Computed values

| Crystal | Space group | Case | Functional | Result |
|---|---|---|---|---|
| tetragonal CsAl6O2N5 | No. 121 | - | HSE | theoretical band gap 3.2 eV |
| trigonal Ni5Cr2O8 | No. 147 | ion: Cu, by: interstitial, directions: 1 | a learned potential (on structures that it relaxed and DFT didn't) | migration barrier for interstitial Cu along the easiest path, by a learned potential 3.24 eV |